## W₂S₃Te in P2/m, #10, two-dimensional structure, 2 layers
rVV10 results
directionally averaged hole effective mass (harmonic mean): 1.881 m_0

## SiBiTe3 in R-3, sheet, 3 layers
LDA results
directionally averaged hole effective mass (harmonic mean): 0.685 m_0

## Ba₃SrPBr₅ in Imm2, #44
GGA-PBEsol results
remark: doubtful
directionally averaged hole effective mass (harmonic mean): 4.622 m_0

## AgNCO in P2₁/m, #11, two-dimensional structure, 2 layers
vdW-DF-C09 results
directionally averaged hole effective mass (harmonic mean): 1.326 m_0

## LuHOSe in P2₁/m, #11
GGA-PBEsol results
remark: doubtful
directionally averaged hole effective mass (harmonic mean): 0.715 m_0

## RbK₂P in Fm3̄m, #225
HISS results
remark: doubtful
directionally averaged hole effective mass (harmonic mean): 1.167 m_0

## SrPb2C3O9 in C2
GGA-PBEsol results
directionally averaged hole effective mass (harmonic mean): 2.376 m_0

## Sc₄GeO₈ in C2/m, #12
LDA results
remark: doubtful
directionally averaged hole effective mass (harmonic mean): 6.840 m_0